Formula, Space group, Case, Functional, DOS within ~0.2 eV of EF [states/eV per atom]
(0 1 0) Pd2NiTe2 surface, Ibam, 22.5 Å thick layer, DFT-r2SCAN, 0.540